Calculations on Hf₂TaAl intermetallic [P4/mmm] with r2SCAN yield a calculated energy band gap of 0.0 eV. With r2SCAN+rVV10 shifted to the HSE06 gap, we obtain for K₂Cd₃Te₄ (potassium cadmium telluride) [Pnma] a calculated absorption edge offset above Eg of 0.07 eV, a photon energy hν at the 10 per micron onset of direct absorption of 3.20 eV, an α_dir(589 nm) of 0.00 per μm and a theoretical maximum power conversion efficiency of a 0.5 μm thick solar cell from direct absorption of 13.5 %. Calculations on RhPt [C2/m] with r2SCAN yield an average interband ε₂ between 800 and 2500 nm of 72. Calculations on PuPt₂In₇ intermetallic [I4/mmm] with r2SCAN yield a largest sphere-integrated spin magnetisation of 5.27 μB. With r2SCAN, we obtain for MnFeZn₂ intermetallic [Cmmm] a (ρλ)_max (worst transport axis) of 12.5 ×10⁻¹⁶ Ω m² and a current spin polarization of 58 %. With r2SCAN, we obtain for BeGaAlSe₄ (beryllium gallium aluminum selenide) [I4̄] an energy above hull (E_hull) of 3 meV atom⁻¹, an atomization energy per atom of 3.79 eV atom⁻¹ and a density of 4.46 g/cc. With r2SCAN, we obtain for Gd₂Co₇ intermetallic [R3̄m] an unscreened free-electron (Drude) plasma energy of 2.68 eV, a minimum Drude plasma frequency over polarization directions of 2.51 eV, a ħω of the lowest plasmon of 13.81 eV, a −Re(ε)/Im(ε) at a wavelength of 633 nm of 0.05, a solar energy absorption of an opaque layer of 38 % and a T_vis of a 10 nm film of 18 %. Calculations on Zr5Co2Bi2 [Cmce] with r2SCAN yield a principal component of the electric field gradient at the cobalt site of -2.19 ×10²¹ V/m², a (Vxx − Vyy)/Vzz at the Co site of 0.10, a size of the Co NMR quadrupolar coupling CQ of 22.3 MHz, a Co NQR frequency ν_NQR (highest line) of 4.77 MHz, a principal component of the electric field gradient at the bismuth site of 21.4 ×10²¹ V/m² and a (Vxx − Vyy)/Vzz at the Bi site of 0.61.